First-principles data

CsEuAsS3 (P21/c), at 300 K / r²SCAN+rVV10 / phonon frequency below which 50% of the heat is carried for a grain size of 100 nm 28 cm^-1 / phonon frequency below which 90% of the heat is carried for a grain size of 100 nm 88 cm^-1